DFT results

- am-InGaZnO4, O atom (bonded to 2 In and 2 Ga; 3.44 Å from the defect) at interstitial H (charge -1; as a hydroxyl; nearest metals In at 2.6 Å, Zn at 2.6 Å, Ga at 2.7 Å, Ga at 2.8 Å and In at 3.0 Å): LAK on r²SCAN geometries (remark: such values missed their lab check; a learned potential made the glass; metals trap two of the electrons, and in HSE06 such forms are almost never as stable as charge +1; includes a lasting rearrangement of the glass) quadrupole coupling C_Q of ¹⁷O 2.20 MHz